r2SCAN+U and HSE06 predicts that Na3Co(CO3)(PO4) (space group No. 4) has a piezoelectric stress coefficient e_33 maximized over crystal orientation of 0.12 C m⁻², a maximum longitudinal piezoelectric strain coefficient of 1.2 pC/N, a max. piezo charge constant d (shear mode) of 1.9 pC/N, an absolute value of the hydrostatic piezoelectric charge coefficient of 0.8 pC/N, a largest longitudinal piezoelectric voltage constant of 20.4 mV m/N and a square of the maximum thickness-mode electromechanical coupling factor of 0.2 %.
r2SCAN+U and HSE06 predicts that La3VO6 (space group No. 36) has a piezoelectric stress coefficient e_33 maximized over crystal orientation of 0.19 C m⁻², a maximum longitudinal piezoelectric strain coefficient of 1.8 pC/N, a max. piezo charge constant d (shear mode) of 4.7 pC/N, an absolute value of the hydrostatic piezoelectric charge coefficient of 2.0 pC/N, a largest longitudinal piezoelectric voltage constant of 10.0 mV m/N and a square of the maximum thickness-mode electromechanical coupling factor of 0.1 %.